Calculated properties

H interstitial in an Mo(110)-electroded amorphous Al2O3 stack, at a depth of 2.7 Å into the electrode from interface 1, 8.9×10¹³ cm⁻² by hybrid DFT (HSE06) (remark: one site in one model; only its sign was checked against measurements) -> shift of the electron barrier (positive if the effective work function rises) 0.02 eV
gaseous HfCpBr2, name: dibromo(cyclopentadienyl)hafnium by ωB97M-V//ωB97X-D3(BJ) -> change in the cation's energy on relaxing from the neutral's geometry -0.09 eV
3C-SiC, tantalum on the carbon site, charge state +1, off-center Ta, free-carrier scattering neglected, defect concentration 1×10²⁰ cm⁻³ by PBEsol (partly with r2SCAN force constants) + T-matrix and Boltzmann transport (remark: the same calculation in r2SCAN missed its lab check on dopants that give free carriers; may not be converged in the phonon mesh; from a small supercell, whose images affect the defect strongly) -> lattice thermal conductivity at 300 K (with only the defect's mass change) 157 W/(m K)
gaseous VO(OiPr)2⁻, triplet, anion of: diisopropoxooxovanadium by PBE0-D3(BJ)//ωB97X-D3(BJ) (remark: the singlet is spin-contaminated, so the true gap may differ much) -> electronic energy of the singlet relative to the triplet 0.24 eV